PBEsol on rescaled r2SCAN geometries gives H at an interstitial site in tungsten silicide (WSi2) in I4/mmm (1 bar H2 atmosphere, in the absence of compound formation) (remark: not checked against measurements) a log₁₀ solubility of H (H/host atomic ratio) at 100 °C of -20.2, a log₁₀ solubility of H (H/host atomic ratio) at 400 °C of -12.7 and a log₁₀ solubility of H (H/host atomic ratio) at 800 °C of -9.3.